Computed values

TiSiC2 (space group P63mc) was studied in BLYP (remark: doubtful), where its average ε∞ equals 12.48 and its polarization-averaged long-wavelength refractive index equals 3.533. Heusler SnCo2Ta was studied in MACE-MPA-0 (machine-learned potential) (remark: without LO-TO splitting), where its highest-frequency Γ mode without LO–TO splitting equals 207 cm⁻¹. TaTiC2 (space group R-3m) (+3% biaxial strain in the (0001) plane, other dimensions held) was studied in DFT (PBEsol), where its mean distance to the closest neighbouring atom equals 2.228 Å, its shortest Ti nearest-neighbour distance equals 2.225 Å and its maximum first-shell bond length around titanium equals 2.225 Å. Within MACE-MPA-0 (machine-learned potential), Al5NiCo (space group Cm) is found to have a ΔHf of -0.23 eV/atom. Al2CS (space group R3m) (+2% uniaxial strain along [11-20], other dimensions held) was studied in PBE0, where its computed minimum vertical band gap equals 3.338 eV. Within r2SCAN meta-GGA, L12 SnPd3 is found to have a minimum optical phonon frequency ω_min at the Γ point (imaginary modes negative) of 106.7 cm⁻¹. Within r²SCAN+D3(BJ), AlGa4InP6 (space group R3) (+1% biaxial strain in the (0001) plane) is found to have an εs of 11.2. Within PBE+D3(BJ), PbSiN2 (space group R3m) is found to have an εs of 12.5. AlGaLuN3 (space group Imm2) was studied in r²SCAN+rVV10, where its computed minimum vertical band gap equals 2.430 eV. InB2AsSb2 (space group I-4m2) was studied in PET-MAD-S 1.6 (machine-learned potential), where its minimum optical phonon frequency ω_min at the Γ point (imaginary modes negative) equals 37.43 cm⁻¹. Within DFT (PBE), Mg3CdZn4O8 (space group Pm) (+1.2% biaxial strain in the (001) plane) is found to have an energy relative to the unstrained structure of 1.777 meV/atom and a mean in-plane stress σ∥ (positive = tensile) of 1.984 GPa. ordered InP0.75As0.25 (space group Amm2) was studied in DFT (PBEsol), where its average volume per atom equals 26.1 Å3/atom.